Computed values

formula, functional, remark, thermochemical threshold at 0 K [eV]
"process e⁻ + TiCl(NH2)3 → TiCl(NH2)2 + NH2⁻ (dissociative attachment, gas phase)", B2GP-PLYP-D3(BJ)//ωB97X-D3(BJ), not checked against measurements, 3.01